Relaxed structures from a DFT study of an N vacancy near the interface of Si3N4 on the polar faces of GaN

They can include metastable forms and reference structures, such as a clean host or a free molecule. Learned potentials proposed many of the starting structures, and made any amorphous part.

A periodic cell (Ga150H42N291Si100, charge +1), relaxed in HSE06:
583
Lattice="11.0371 11.4701 0 -11.9201 11.4701 0 -0.2932 -0.2245 23.9293" pbc="T T T"
H -4.235 10.303 0.023
H 7.244 10.299 0.024
N -1.76 12.703 0.445
N 9.717 12.703 0.447
N 0.028 6.631 0.54
N -0.413 18.101 0.539
N -2.297 4.407 0.684
N -2.737 15.876 0.684
N 0.759 3.569 0.839
N 2.166 8.859 0.836
N -0.941 9.638 0.789
N -7.176 11.089 0.777
N 4.303 11.089 0.775
N -4.928 13.437 0.823
N 6.55 13.437 0.819
N -8.085 14.186 0.841
N 3.397 14.186 0.835
N 0.32 15.038 0.832
N -5.789 16.453 0.763
N 5.688 16.453 0.759
N 1.723 20.33 0.839
N -1.383 21.107 0.792
N 3.055 5.776 0.909
N -3.175 7.359 0.928
N -6.214 8.08 0.899
N 5.264 8.079 0.901
N -10.238 11.905 0.887
N 1.243 11.905 0.861
N 2.613 17.248 0.886
N -3.616 18.828 0.929
N -4.062 10.404 1.01
N 7.416 10.403 1.012
Ga -3.179 13.971 1.25
Ga 8.294 13.971 1.246
Ga 0.396 1.683 1.347
Ga -1.348 7.845 1.346
Ga -2.249 10.975 1.316
Ga 9.228 10.971 1.316
Ga -1.786 19.308 1.349
Ga -0.534 4.886 1.397
Ga 4.759 6.263 1.417
Ga 1.777 7.037 1.364
Ga 0.839 10.186 1.391
Ga -5.39 11.741 1.448
Ga 6.085 11.74 1.446
Ga -0.04 13.154 1.358
Ga -6.228 14.647 1.408
Ga 5.245 14.646 1.405
Ga -0.968 16.346 1.412
Ga 4.311 17.732 1.414
Ga 1.337 18.5 1.365
Ga 0.395 21.648 1.398
Ga 2.58 4.08 1.457
Ga -3.638 5.564 1.452
Ga -7.562 9.338 1.493
Ga 3.917 9.341 1.492
Ga -8.538 12.371 1.452
Ga 2.934 12.374 1.45
Ga 2.139 15.553 1.463
Ga -4.072 17.032 1.455
Ga -4.481 8.617 1.56
Ga 7 8.615 1.561
N -0.517 4.838 3.338
N -1.373 7.845 3.312
N -2.26 10.938 3.299
N 9.22 10.941 3.301
N -0.09 13.214 3.337
N -3.125 13.976 3.271
N 8.356 13.975 3.27
N -0.955 16.304 3.335
N -1.815 19.318 3.314
N 0.353 1.751 3.36
N 2.557 4.001 3.431
N -3.603 5.549 3.377
N 4.814 6.317 3.391
N 1.689 7.094 3.354
N -7.57 9.365 3.414
N 3.909 9.365 3.412
N 0.812 10.124 3.365
N -5.388 11.665 3.403
N 6.09 11.665 3.402
N -8.443 12.419 3.408
N 3.033 12.419 3.403
N -6.274 14.734 3.373
N 5.21 14.733 3.368
N 2.126 15.472 3.407
N -4.047 17.02 3.378
N 4.375 17.788 3.386
N 1.248 18.563 3.354
N 0.371 21.596 3.373
N -4.476 8.613 3.465
N 7.003 8.613 3.466
Ga 0.786 3.522 3.925
Ga -2.279 4.265 3.974
Ga 3.024 5.818 3.97
Ga -0.052 6.612 4.012
Ga -3.129 7.335 4.014
Ga 2.122 8.869 4.021
Ga -0.95 9.649 3.976
Ga -4.022 10.427 4.007
Ga 7.453 10.428 4.006
Ga -10.232 11.92 3.978
Ga 1.239 11.925 3.982
Ga -1.83 12.708 3.992
Ga 9.638 12.706 3.99
Ga -4.908 13.466 3.952
Ga 6.564 13.466 3.951
Ga -8.017 14.198 4.027
Ga 3.457 14.205 4.026
Ga 0.359 14.981 3.996
Ga -2.708 15.738 3.98
Ga -5.816 16.501 4.021
Ga 5.659 16.5 4.018
Ga 2.582 17.276 3.977
Ga -0.494 18.071 4.016
Ga -3.569 18.804 4.017
Ga 1.681 20.33 4.023
Ga -1.392 21.114 3.978
Ga -6.25 8.083 4.058
Ga 5.229 8.087 4.057
Ga -7.131 11.154 4.057
Ga 4.342 11.16 4.055
N -2.236 4.263 5.928
N 3.009 5.795 5.943
N -0.949 9.635 5.936
N -4.921 13.457 5.928
N 6.569 13.456 5.926
N -2.707 15.743 5.932
N 2.583 17.276 5.945
N -1.392 21.12 5.938
N -1.377 1.235 5.957
N -5.352 5.029 5.96
N -0.055 6.556 5.959
N -3.131 7.338 5.955
N -6.25 8.094 5.991
N 5.223 8.093 5.992
N -9.349 8.882 5.971
N 2.13 8.871 5.969
N -4.024 10.411 5.959
N 7.457 10.417 5.959
N -7.138 11.161 6
N 4.343 11.158 5.999
N -10.235 11.95 5.958
N 1.245 11.926 5.958
N -1.83 12.689 5.956
N -8.04 14.214 5.979
N 3.462 14.212 5.977
N 0.367 14.98 5.952
N -5.809 16.501 5.963
N -0.507 18.053 5.963
N -3.578 18.814 5.958
Ga 0.369 1.701 6.644
Ga -2.723 2.491 6.589
Ga 2.612 4.038 6.623
Ga -0.476 4.765 6.579
Ga -3.587 5.552 6.565
Ga 4.791 6.301 6.602
Ga 1.713 7.091 6.597
Ga -1.377 7.869 6.603
Ga -4.473 8.622 6.578
Ga 7.005 8.623 6.578
Ga -7.581 9.368 6.615
Ga 3.894 9.373 6.614
Ga -10.673 10.146 6.623
Ga 0.808 10.152 6.619
Ga -2.262 10.906 6.611
Ga 9.214 10.903 6.616
Ga -5.358 11.676 6.6
Ga 6.116 11.679 6.6
Ga -8.469 12.429 6.63
Ga 3.003 12.436 6.621
Ga -0.063 13.201 6.621
Ga -3.158 13.961 6.584
Ga -6.241 14.715 6.595
Ga 5.231 14.712 6.591
Ga 2.135 15.494 6.598
Ga -0.941 16.257 6.591
Ga -4.034 17.021 6.566
Ga 4.346 17.767 6.598
Ga 1.272 18.554 6.593
Ga -1.817 19.344 6.603
N -2.72 2.494 8.536
N -0.472 4.774 8.521
N -3.591 5.559 8.498
N -6.687 6.285 8.544
N 4.785 6.284 8.545
N 1.718 7.086 8.534
N -1.366 7.895 8.548
N -4.48 8.623 8.52
N 6.996 8.626 8.521
N -3.164 13.965 8.536
N -6.257 14.705 8.541
N 5.227 14.705 8.54
N -0.929 16.26 8.541
N -4.042 17.033 8.501
N 1.276 18.557 8.534
N 0.39 1.734 8.589
N 2.57 4.014 8.554
N -7.585 9.354 8.552
N 3.892 9.354 8.551
N -10.663 10.149 8.588
N 0.816 10.145 8.588
N -2.263 10.904 8.57
N 9.216 10.909 8.571
N -5.371 11.662 8.56
N 6.107 11.663 8.56
N -8.473 12.433 8.578
N 3.005 12.434 8.575
N -0.054 13.196 8.593
N 2.136 15.488 8.555
N -1.811 19.374 8.551
Ga -2.272 4.294 9.125
Ga -0.05 6.598 9.137
Ga -3.143 7.351 9.123
Ga -6.243 8.077 9.142
Ga 5.234 8.081 9.143
Ga -2.714 15.768 9.129
Ga -0.495 18.068 9.14
Ga -3.586 18.822 9.123
Ga -1.402 1.224 9.199
Ga -5.349 5.013 9.157
Ga 3.015 5.808 9.207
Ga -9.343 8.855 9.222
Ga 2.134 8.861 9.224
Ga -4.034 10.394 9.191
Ga 7.441 10.395 9.192
Ga -7.154 11.134 9.181
Ga 4.318 11.14 9.178
Ga -1.834 12.695 9.193
Ga -4.926 13.446 9.19
Ga 6.547 13.447 9.191
Ga -8.016 14.21 9.223
Ga 3.455 14.219 9.215
Ga 0.392 14.983 9.239
Ga -5.791 16.485 9.162
Ga 2.573 17.268 9.199
Ga 0.834 3.512 9.259
Ga -0.931 9.676 9.285
Ga -10.206 11.903 9.287
Ga 1.264 11.911 9.28
Ga -1.375 21.145 9.29
N -2.272 4.336 11.045
N -3.133 7.372 11.034
N -3.576 18.843 11.036
N -1.413 1.24 11.133
N -5.333 4.979 11.106
N 3.006 5.797 11.145
N -0.059 6.625 11.053
N -6.231 8.041 11.077
N 5.246 8.04 11.077
N -7.198 11.087 11.114
N 4.281 11.086 11.113
N -1.857 12.709 11.132
N -2.72 15.806 11.052
N -5.778 16.449 11.109
N 2.566 17.27 11.144
N -0.501 18.101 11.058
N 0.831 3.524 11.237
N -9.333 8.83 11.177
N 2.146 8.828 11.178
N -4.05 10.39 11.16
N 7.43 10.391 11.16
N -4.928 13.429 11.155
N 6.554 13.429 11.155
N -8.024 14.224 11.17
N 3.457 14.224 11.169
N 0.389 14.996 11.234
N -0.925 9.736 11.315
N -10.205 11.893 11.255
N 1.276 11.892 11.257
N -1.367 21.208 11.318
Ga -2.704 2.562 11.698
Ga -0.517 4.864 11.661
Ga -3.604 5.618 11.715
Ga -6.678 6.245 11.708
Ga 4.801 6.246 11.711
Ga -1.387 7.891 11.733
Ga -4.48 8.581 11.706
Ga 6.999 8.581 11.707
Ga -5.443 11.625 11.721
Ga 6.035 11.624 11.72
Ga -3.144 14.031 11.698
Ga -0.958 16.333 11.654
Ga -4.046 17.088 11.718
Ga -1.829 19.36 11.735
Ga 0.355 1.705 11.85
Ga 1.674 7.049 11.819
Ga -7.547 9.274 11.75
Ga 3.932 9.276 11.751
Ga -0.087 13.179 11.844
Ga -6.252 14.682 11.78
Ga 5.225 14.683 11.777
Ga 1.234 18.518 11.818
Ga 2.609 4.049 11.93
Ga -2.35 10.998 11.865
Ga 9.127 10.996 11.87
Ga -8.431 12.425 11.864
Ga 3.048 12.429 11.86
Ga 2.165 15.52 11.923
Ga -10.55 10.097 12.011
Ga 0.93 10.101 12.008
H 0.218 1.513 13.391
H -8.204 12.575 13.443
H 3.294 12.576 13.442
H -0.228 12.985 13.386
N -2.527 2.946 13.547
N -2.973 14.416 13.549
N -0.679 5.191 13.588
N -3.39 5.766 13.628
N -6.459 6.087 13.602
N 5.016 6.088 13.605
N -1.484 7.807 13.628
N -4.496 8.267 13.594
N 6.981 8.268 13.594
N -5.812 11.485 13.555
N 5.668 11.48 13.553
N -1.122 16.663 13.586
N -3.835 17.236 13.631
N -1.928 19.279 13.63
N 1.397 7.126 13.738
N -7.422 8.668 13.74
N 4.057 8.669 13.741
N 0.954 18.598 13.739
N 2.95 4.272 13.803
N 2.508 15.743 13.8
N -2.893 11.465 13.938
N 8.588 11.465 13.936
N -6.343 14.593 13.875
N 5.136 14.593 13.872
H -0.014 4.529 14.014
N -9.913 9.81 13.958
N 1.564 9.808 13.958
H -0.456 16 14.009
Si -2.321 4.566 14.08
H -7.214 9.6 14.127
H 4.264 9.602 14.127
H -5.373 14.848 14.092
H 6.105 14.848 14.092
Si -2.763 16.036 14.079
Si -3.079 7.407 14.15
Si -5.984 7.596 14.194
Si 5.494 7.598 14.196
Si -3.522 18.877 14.152
Si -0.221 6.83 14.266
Si -0.663 18.3 14.265
Si -7.367 16.108 14.365
Si 4.11 16.108 14.361
H 0.459 2.65 14.469
Si 2.381 8.332 14.482
H -2.154 10.971 14.488
H 9.325 10.971 14.488
H 0.016 14.121 14.465
Si 1.939 19.802 14.481
Si -4.515 11.178 14.624
Si 6.963 11.177 14.623
Si -6.301 12.806 14.597
Si 5.171 12.804 14.589
Si -3.074 13.183 14.715
Si 8.403 13.184 14.714
N 0.558 3.396 15.159
N 0.116 14.866 15.157
Si 2.179 3.907 15.276
Si -10.578 10.594 15.255
Si 0.899 10.593 15.254
N -4.651 12.841 15.293
N 6.825 12.841 15.287
Si 1.737 15.377 15.272
N -10.392 12.27 15.511
N 1.086 12.269 15.509
N -2.269 4.318 15.744
N -0.802 10.644 15.677
N -2.71 15.788 15.744
N -1.243 22.115 15.677
N 2.929 14.209 15.847
N -1.37 1.833 15.906
N -5.786 7.642 15.904
N 5.692 7.643 15.905
N -3.011 7.849 15.856
N -4.889 10.17 15.926
N 6.59 10.17 15.926
N -7.256 11.936 15.907
N 4.222 11.934 15.904
N -1.811 13.303 15.907
N -8.55 14.209 15.85
N -3.454 19.319 15.857
N -0.392 6.779 16.014
N -0.834 18.25 16.013
N -7.218 16.297 16.094
N 4.26 16.297 16.091
Si -0.86 3.456 16.174
N -8.673 8.038 16.169
N 2.805 8.036 16.17
Si -1.3 14.927 16.173
Si -0.093 0.8 16.283
Si -0.534 12.27 16.282
Si -8.894 12.646 16.283
Si 2.584 12.646 16.28
H -2.435 5.103 16.359
N 1.949 5.25 16.406
Si -4.442 8.582 16.437
Si 7.037 8.583 16.438
H -2.874 16.573 16.358
N 1.507 16.721 16.404
Si -1.674 7.577 16.898
Si -7.101 7.925 16.9
Si 4.377 7.925 16.901
N -10.189 10.022 16.893
N 1.289 10.021 16.893
Si -6.204 10.862 16.919
Si 5.274 10.862 16.918
Si -2.116 19.046 16.898
Si -7.387 14.807 16.989
Si 4.092 14.807 16.985
H -5.506 13.518 17.071
H 5.972 13.517 17.068
Si 3.443 5.39 17.208
Si 0.492 5.746 17.155
Si 3.002 16.86 17.205
Si 0.05 17.216 17.155
Si -0.362 10.193 17.297
Si -0.804 21.662 17.297
N -7.232 9.574 17.521
N 4.246 9.574 17.521
N -0.409 4.21 17.615
Si -8.966 9.159 17.597
Si 2.512 9.16 17.597
N -0.851 15.68 17.614
N -6.233 13.82 17.723
N 5.245 13.82 17.72
H -4.667 6.046 17.844
H -5.11 17.517 17.847
N -1.176 8.908 17.935
N -9.327 12.823 17.928
N 2.15 12.823 17.924
N -1.618 20.379 17.935
N -0.141 0.309 18.003
N -0.582 11.779 18.003
N -2.077 6.426 18.09
N 4.062 6.696 18.103
N -2.52 17.897 18.091
N 3.621 18.166 18.101
N 3.499 4 18.208
N -4.395 8.764 18.151
N 7.083 8.765 18.152
N -5.075 11.585 18.175
N 6.402 11.586 18.174
N 3.058 15.47 18.205
H -9.872 12.081 18.339
H 1.605 12.082 18.336
N 0.603 6.744 18.587
N 0.162 18.214 18.586
H -3.176 13.61 18.673
H 8.297 13.612 18.69
Si -3.548 5.988 18.798
Si -3.989 17.459 18.8
Si -4.109 10.357 18.877
Si 7.368 10.358 18.876
Si -9.244 14.195 18.943
Si 2.236 14.195 18.939
N -1.824 2.206 19.121
Si -1.414 3.887 19.052
N -2.266 13.675 19.119
Si -1.856 15.357 19.051
Si -6.016 12.742 19.154
Si 5.459 12.743 19.152
N -3.12 4.424 19.342
N -9.367 8.843 19.332
N 2.111 8.843 19.332
N -3.563 15.894 19.342
Si -1.111 0.68 19.417
Si -0.91 6.51 19.375
Si -1.552 12.151 19.418
Si -1.351 17.98 19.375
N -2.499 10.669 19.496
N 8.978 10.67 19.496
Si -1.369 9.294 19.635
Si -1.812 20.764 19.634
Si -4.976 8.121 19.715
Si 6.503 8.121 19.716
Si 4.277 6.275 19.823
Si 3.835 17.744 19.821
Si 1.604 7.263 19.934
Si 1.162 18.732 19.934
N 1.305 3.028 19.972
N -6.939 11.399 19.956
N 4.539 11.396 19.955
N 0.866 14.498 19.969
N -0.545 4.976 20.079
N -8.104 13.758 20.127
N 3.382 13.755 20.116
N -0.986 16.445 20.077
N -3.98 6.856 20.248
N -6.493 16.37 20.182
N 4.987 16.37 20.179
N -4.421 18.327 20.25
N 2.564 5.858 20.271
N -1.582 7.771 20.317
N -6.582 7.922 20.268
N 4.897 7.922 20.269
N -4.837 9.749 20.316
N 6.642 9.749 20.316
N 2.124 17.329 20.269
N -2.024 19.241 20.317
Si -4.368 4.043 20.436
N -5.521 13.946 20.366
N 5.96 13.946 20.364
Si -4.809 15.513 20.438
N -9.779 11.786 20.507
N 1.7 11.786 20.503
Si 1.13 4.657 20.611
N -0.024 9.886 20.585
Si -9.759 10.059 20.572
Si 1.721 10.06 20.573
Si 0.688 16.126 20.611
N -0.466 21.357 20.582
Si -6.693 9.735 20.799
Si 4.785 9.736 20.799
Si -8.145 12.196 20.802
Si 3.334 12.196 20.799
Si -7.022 14.83 20.759
Si 4.457 14.829 20.756
N -0.486 0.933 21.139
Si 1.133 1.598 21.053
H -0.382 10.698 21.1
N -0.927 12.403 21.137
Si 0.693 13.068 21.051
H -0.824 22.168 21.1
Si -2.788 7.371 21.466
N 0.696 7.36 21.548
H 0.151 8.22 21.497
Si -3.228 18.84 21.468
N 0.254 18.83 21.547
H -0.292 19.688 21.495
N -8.336 9.885 21.667
N 3.143 9.884 21.667
Si -4.214 10.087 21.913
Si 7.264 10.086 21.913
N -4.115 4.299 22.175
N -3.547 11.744 22.151
N 7.931 11.745 22.153
N -4.557 15.769 22.176
N 0.776 4.827 22.324
N -3.279 8.737 22.324
N 8.201 8.738 22.325
N 0.333 16.297 22.321
N -1.934 6.023 22.361
N -5.945 10.143 22.4
N 5.533 10.143 22.4
N -7.402 15.098 22.418
N 4.076 15.098 22.413
N -2.375 17.493 22.361
Si -1.67 1.254 22.497
N 1.673 2.296 22.544
N -1.357 3.029 22.529
H -4.352 12.291 22.472
H 7.126 12.291 22.474
N -7.848 12.403 22.479
N 3.633 12.404 22.475
Si -2.111 12.724 22.501
N 1.234 13.768 22.538
N -1.799 14.499 22.525
H -5.99 6.116 22.562
H 5.487 6.115 22.567
Si -0.169 6.232 22.636
Si -0.609 17.701 22.639
Si -2.511 4.395 22.834
Si -2.95 15.863 22.836
Si -6.133 16.188 22.938
Si 5.343 16.188 22.935
Si 0.378 3.35 23.038
Si -7.423 10.823 22.953
Si 4.055 10.825 22.952
Si -8.493 13.872 23.044
Si 2.985 13.872 23.042
Si -0.062 14.82 23.039
H 1.928 8.639 23.745
H -1.305 9.398 23.699
H 1.483 20.107 23.748
H -1.745 20.865 23.703
H -3.519 7.297 23.848
H -6.467 7.91 23.811
H 5.013 7.908 23.812
H -3.958 18.763 23.849
